DFT-PBEsol run on boundary diffusion of Re in hcp Ru along the (10-11)[1-210] symmetric tilt boundary (remark: the same calculation in r2SCAN missed its lab check) finished: solute segregation energy from the preferred site in bulk ruthenium (negative for binding) = -0.09 eV